Simulation summary

According to r²SCAN, orthorhombic V2NiAl2B2 (Cmmm, No. 65) (-1% (001) biaxial strain) has a first-shell V bond distance (max.) of 2.233 angstrom and a lattice strain Δd/d0 of the (001) planes of 0.723 %. At the GGA-PBEsol level, orthorhombic VFeRhPt (Pmmm, No. 47) (at 6 GPa) (remark: doubtful) shows a first-shell V bond distance (max.) of 2.647 angstrom and a ΔV/V of -2.349 %. According to r²SCAN, monoclinic calcium orthovanadate (Ca3V2O8) (C2/m, No. 12) ([010] axis strained uniaxially by -1.5%) has a first-shell V bond distance (max.) of 1.734 angstrom and an average strain perpendicular to the loading direction of 0.420 %. At the r²SCAN level, orthorhombic Ti2VSi3 (Amm2, No. 38) (+0.5% (010) biaxial strain) shows a first-shell V bond distance (max.) of 2.829 angstrom and a lattice strain Δd/d0 of the (010) planes of -0.442 %. According to r²SCAN, monoclinic Bi3SbV4O16 (P2, No. 3) (-0.8% (100) biaxial strain) has a first-shell V bond distance (max.) of 1.806 angstrom and a lattice strain Δd/d0 of the (100) planes of 0.614 %. At the r²SCAN level, MnP-type vanadium monosulfide ([100] axis strained uniaxially by +0.8%) shows a first-shell V bond distance (max.) of 2.521 angstrom. At the r²SCAN level, orthorhombic NbV2Ge6 (C222, No. 21) (-2.25% (010) biaxial strain) shows a first-shell V bond distance (max.) of 2.859 angstrom and a lattice strain Δd/d0 of the (010) planes of 1.206 %. At the GGA-PBEsol level, triclinic V3Se4 (P-1, No. 2) ([001] axis strained uniaxially by -0.75%) shows a first-shell V bond distance (max.) of 2.783 angstrom and an average strain perpendicular to the loading direction of 0.206 %. According to r²SCAN, orthorhombic V2NiRu7Si6 (Fmm2, No. 42) (-2.25% (001) biaxial strain) has a first-shell V bond distance (max.) of 3.078 angstrom and a lattice strain Δd/d0 of the (001) planes of 2.427 %. At the r²SCAN level, V2WSiGe5 (P1) (-1.2% uniaxial strain along [010]) shows a first-shell V bond distance (max.) of 2.799 angstrom and an average strain perpendicular to the loading direction of 0.218 %. According to r²SCAN, monoclinic BaV3O8 (C2/m, No. 12) (-1% (001) biaxial strain) has a first-shell V bond distance (max.) of 1.907 angstrom and a lattice strain Δd/d0 of the (001) planes of 0.711 %. At the r²SCAN level, monoclinic NiVO4 (C2/m, No. 12) ([010] axis strained uniaxially by +1.5%) shows a first-shell V bond distance (max.) of 1.699 angstrom and an average strain perpendicular to the loading direction of -0.544 %.